{"compound": "InGaZnO₄ (amorphous, low density, 4.75 g/cm³)", "system": "O atom (neighbours Zn at 1.94 Å (which has 4 O), Zn at 2.13 Å (4 O), In at 2.17 Å (4 O), In at 2.17 Å (5 O); 5.19 Å from the defect) at an O vacancy (charge +1; the missing O was bonded to 1 In, 1 Ga and 2 Zn; nearest metals Ga at 2.0 Å, In at 2.1 Å, Zn at 2.7 Å, Zn at 2.8 Å and In at 3.3 Å)", "method": "HSE06 on r2SCAN geometries", "remark": "a learned potential made the glass; this form is never the stable one in HSE06", "s-channel spin population in the atom's projector augmented-wave sphere [electrons]": 0.008, "on-site p spin magnetisation within the PAW radius [electrons]": 0.052}
{"compound": "amorphous In-Ga oxide (In:Ga = 1:2)", "system": "Ga atom (neighbours O at 1.85, 1.91, 1.99 and 2.07 Å; nearest metal Ga at 2.63 Å; 1.87 Å from the defect) with the most spin in its sphere at an O vacancy holding one H (charge 0; as H on metal; the missing O was bonded to 3 Ga; nearest metals Ga at 1.6 Å, Ga at 1.9 Å, Ga at 2.3 Å, In at 3.3 Å and In at 3.7 Å)", "method": "HSE06 on r2SCAN geometries", "remark": "a learned potential made the glass; it may ionize in a larger cell; this form is never the stable one in HSE06", "s-channel spin population in the atom's projector augmented-wave sphere [electrons]": 0.096, "on-site p spin magnetisation within the PAW radius [electrons]": 0.082, "l = 2 spin population in the atom's PAW augmentation sphere [electrons]": 0.014}
{"compound": "amorphous gallium-zinc oxide (1:5 Ga:Zn)", "system": "Zn atom (neighbours O at 1.97, 2.00 and 2.04 Å; H at 1.67 Å; nearest metal Zn at 2.83 Å; 1.67 Å from the defect) at an O vacancy holding one H (charge 0; as H on metal; the missing O was bonded to 1 Ga and 2 Zn; nearest metals Ga at 1.8 Å, Zn at 1.9 Å, Zn at 1.9 Å, Zn at 3.2 Å and Zn at 3.3 Å)", "method": "HSE06 on r2SCAN geometries", "remark": "a learned potential made the glass; it may ionize in a larger cell; this form is never the stable one in HSE06", "s-channel spin population in the atom's projector augmented-wave sphere [electrons]": -0.002, "on-site p spin magnetisation within the PAW radius [electrons]": 0.002, "l = 2 spin population in the atom's PAW augmentation sphere [electrons]": 0.010}
{"compound": "amorphous Ga-Zn oxide (Ga:Zn = 5:1)", "system": "H atom (neighbours Ga at 1.57 Å (which has 4 O); nearest O at 2.45 and 2.49 Å) at an O vacancy with one H 2.9 Å away (charge 0; as H on metal; the missing O was bonded to 3 Ga; the metals nearest to the vacant site are Ga at 1.7 Å, Ga at 1.8 Å, Ga at 2.2 Å, Ga at 3.4 Å and Ga at 3.4 Å)", "method": "DFT (r2SCAN)", "remark": "a learned potential made the glass; this form is never the stable one in HSE06", "s-channel spin population in the atom's projector augmented-wave sphere [electrons]": 0.004}
{"compound": "amorphous gallium-zinc oxide (2:1 Ga:Zn)", "system": "Ga atom (neighbours O at 1.87, 1.88 and 1.93 Å; nearest metal Zn at 2.83 Å; 1.86 Å from the defect) with the most spin in its sphere at an O vacancy (charge +1; the missing O was bonded to 2 Ga and 1 Zn; nearest metals Ga at 1.9 Å, Zn at 2.2 Å, Ga at 2.7 Å, Ga at 3.1 Å and Ga at 3.3 Å)", "method": "LAK on r2SCAN geometries", "remark": "a learned potential made the glass; this form is never the stable one in HSE06", "s-channel spin population in the atom's projector augmented-wave sphere [electrons]": 0.150, "on-site p spin magnetisation within the PAW radius [electrons]": 0.106, "l = 2 spin population in the atom's PAW augmentation sphere [electrons]": 0.001}